- Ba$_{4}$As$_{2}$S in I$\bar{4}$2d, no. 122, at 300 kelvin: r2SCAN+rVV10 lattice thermal conductivity along the a axis within a single 100 nm grain 0.83 W/(m K), κ$_{L}$ ∥ b (within one 100 nm grain) 0.83 W/(m K), lattice thermal conductivity κ$_{L}$ of an individual 100 nm crystallite along the c axis 0.86 W/(m K)
- CaPtSi3 in I4mm: r2SCAN electrical resistivity at 300 K 23.0 micro-ohm cm
- Na2PdS2 in Cmc21: r2SCAN √⟨u²⟩ per Cartesian component for Na at 0 K 0.073 Å, √⟨u²⟩ per Cartesian component for Pd at 0 K 0.038 Å, √⟨u²⟩ per Cartesian component for S at 0 K 0.054 Å
- monoclinic TaS$_{3}$ in P2$_{1}$/m, no. 11, at 600 kelvin: r2SCAN+rVV10 median free path ℓ of the phonons that carry heat 21 nm, thermal-conductivity-weighted median phonon group velocity 2.1 km s⁻¹, median heat-carrier lifetime 8.1 ps
- Hf5Si3 in P63/mcm, at 300 K: r2SCAN 50% thermal conductivity accumulation frequency 67 1/cm, 90% thermal conductivity accumulation frequency 170 1/cm
- half-Heusler MgNiSb: r2SCAN unscreened plasma frequency 5.9 eV, square root of the mean-square Fermi velocity 0.72 ×10⁶ m/s, electronic density of states N(E$_{F}$) for both spin directions 0.47 per eV per atom, λ 0.27, transport e-ph coupling strength (λ$_{tr}$) 0.26, λ$_{tr}$-weighted median phonon energy 19 meV
- CaHfO3 in Cmcm: HSE06 optical permittivity ε$_{opt}$ 3.85, refraction index 1.96, birefringence Δn 0.015, below-bandgap Fresnel reflectance 0.106, α$_{e}$ 7.49 Å³ per formula unit
- β-CeS$_{2}$, at 300 kelvin: r2SCAN percentage ratio of third-order to harmonic forces under classical thermal sampling 17, percentage of the inverse lifetime of heat-carrying phonons due to four-phonon collisions 5, wave-like tunneling share of κ$_{L}$ in percent 7
- IrP$_{2}$O$_{7}$ in P$\bar{1}$, no. 2: r2SCAN and HSE06 maximum polar LO phonon wavenumber 1233 1/cm
- LiP$_{5}$ in Pna2$_{1}$, no. 33, hole-type charge carriers: HSE06 + SOC Seebeck coefficient at 300 K and a carrier concentration of 1e+18 cm⁻³ 559 μV/K, Seebeck coefficient at 300 K and a carrier concentration of 1e+19 cm⁻³ 363 μV/K, Seebeck coefficient at 300 K and a carrier concentration of 1e+20 cm⁻³ 177 μV/K, Seebeck coefficient at 300 K and a carrier concentration of 1e+21 cm⁻³ 49 μV/K
- Mg2Rh4AlGe in P4/mmm: r2SCAN unscreened plasma frequency 4.7 eV, square root of the mean-square Fermi velocity 0.79 ×10⁶ m/s, logarithmic average phonon frequency ω$_{log}$ 20 meV, λ-weighted rms phonon frequency √⟨ω²⟩ 25 meV, electron-phonon coupling constant λ times mean square phonon energy 41 meV², phonon energy at which the cumulative electron-phonon coupling λ(ω) reaches half its total 20 meV
- cubic GaN: r2SCAN ω$_{max}$ 735 1/cm, maximum ω$_{LO}$(Γ) 734 1/cm, mean phonon frequency 422 1/cm, equivalent Debye temperature for the first phonon frequency moment 809 K, largest frequency gap in the phonon band structure 199 1/cm, phonon zero-point energy E$_{ZP}$ 78.5 meV atom⁻¹; vs observed: zone-centre LO phonon 740 cm⁻¹ (cubic, Raman scattering); GaN (wurtzite, P63mc): Debye temperature 600 K
- SrYAgTe$_{3}$ in Pnma, no. 62: r2SCAN+rVV10 √⟨u²⟩ per Cartesian component for Ag at 298 K 0.140 Å, √⟨u²⟩ per Cartesian component for Sr at 298 K 0.123 Å, √⟨u²⟩ per Cartesian component for Y at 298 K 0.104 Å, √⟨u²⟩ per Cartesian component for Te at 298 K 0.108 Å
- InMo$_{3}$Se$_{3}$ in P6$_{3}$/m, no. 176, hole-type charge carriers: HSE06 + SOC Seebeck coefficient at 300 K and a carrier concentration of 1e+18 cm⁻³ 9 μV/K, Seebeck coefficient at 300 K and a carrier concentration of 1e+19 cm⁻³ 13 μV/K, Seebeck coefficient at 300 K and a carrier concentration of 1e+20 cm⁻³ 17 μV/K
- BaY$_{2}$S$_{4}$ in Cmcm, no. 63, at 300 kelvin: r2SCAN+rVV10 median free path ℓ of the phonons that carry heat 36 nm, thermal-conductivity-weighted median phonon group velocity 2.5 km s⁻¹, median heat-carrier lifetime 12 ps
- AgZn$_{2}$BO$_{4}$ in I$\bar{4}$2m, no. 121, hole-type charge carriers: HSE06 + SOC Seebeck coefficient at 600 K and a carrier concentration of 1e+18 cm⁻³ 769 μV/K, Seebeck coefficient at 600 K and a carrier concentration of 1e+19 cm⁻³ 570 μV/K, Seebeck coefficient at 600 K and a carrier concentration of 1e+20 cm⁻³ 373 μV/K, Seebeck coefficient at 600 K and a carrier concentration of 1e+21 cm⁻³ 184 μV/K
- CaMg5P4 in P-3m1, at 300 K: r2SCAN lattice component of thermal conductivity (κ$_{l}$) 3.0 W/(m K), κ$_{lat}$ without phonon-isotope scattering 3.0 W/(m K), lattice contribution to the thermal conductivity with 100 nm grains 2.4 W/(m K), lattice thermal diffusivity (D$_{lat}$) 1.7 mm²/s, C$_{V}$ per unit volume 1.80 MJ/(m³ K), heat-capacity-weighted relative anharmonic linewidth (% of phonon frequency) 3.0
- Ba$_{3}$SnO$_{4}$ in Pmn2$_{1}$, no. 31, electron carriers: r2SCAN + SOC maximum power factor divided by relaxation time at 300 K with a Seebeck coefficient magnitude of at least 100 μV/K 11 ×10¹⁰ W/(m K² s)
- KYb$_{3}$F$_{10}$ in Fm$\bar{3}$m, no. 225: HSE06 optical permittivity ε$_{opt}$ 2.32, refraction index 1.52, birefringence Δn 0.000, below-bandgap Fresnel reflectance 0.043, α$_{e}$ 13.5 Å³ per formula unit
- Zr$_{2}$InC MAX phase in P6$_{3}$/mmc, no. 194, hole-type charge carriers: r2SCAN + SOC (remark: The undoped crystal's own electrons and holes change the coefficient by 10 μV/K or more up to 10²¹ per cm³ at 300 K, up to 10²¹ at 600 K and up to 10²¹ at 900 K, and the second set's often at heavier doping and lower temperature too. Those values hang on the overlap, and on giving electrons and holes the same relaxation time. r2SCAN can close a real gap. HSE06 gives these bands no gap) Seebeck coefficient at 600 K and a carrier concentration of 1e+18 cm⁻³ 8 μV/K, Seebeck coefficient at 600 K and a carrier concentration of 1e+19 cm⁻³ 8 μV/K, Seebeck coefficient at 600 K and a carrier concentration of 1e+20 cm⁻³ 8 μV/K, Seebeck coefficient at 600 K and a carrier concentration of 1e+21 cm⁻³ 10 μV/K
- ScSbSe$_{3}$ in R3m, no. 160: r2SCAN + SOC (remark: The undoped crystal's own electrons and holes change the coefficient by 10 μV/K or more up to 10¹⁸ per cm³ at 900 K, and the second set's often at heavier doping and lower temperature too. Those values hang on the gap, and on giving electrons and holes the same relaxation time. r2SCAN usually makes a gap too narrow. HSE06 gives these bands a gap of 0.98 eV) intrinsic S at T = 600 K (DOS scattering model) 198 μV/K, intrinsic S at T = 900 K (DOS scattering model) 209 μV/K
- SrAs in P$\bar{6}$2m, no. 189, electron carriers: HSE06 + SOC Seebeck coefficient at 600 K and a carrier concentration of 1e+18 cm⁻³ -483 μV/K, Seebeck coefficient at 600 K and a carrier concentration of 1e+19 cm⁻³ -300 μV/K, Seebeck coefficient at 600 K and a carrier concentration of 1e+20 cm⁻³ -140 μV/K, Seebeck coefficient at 600 K and a carrier concentration of 1e+21 cm⁻³ -63 μV/K
- GdCuO$_{3}$ in Pnma, no. 62: r2SCAN √⟨u²⟩ per Cartesian component for Gd at 298 K 0.068 Å, √⟨u²⟩ per Cartesian component for Cu at 298 K 0.070 Å, √⟨u²⟩ per Cartesian component for O at 298 K 0.079 Å
- BiAlO$_{3}$ in Pcca, no. 54: r2SCAN √⟨u²⟩ per Cartesian component for Bi at 0 K 0.031 Å, √⟨u²⟩ per Cartesian component for Al at 0 K 0.044 Å, √⟨u²⟩ per Cartesian component for O at 0 K 0.059 Å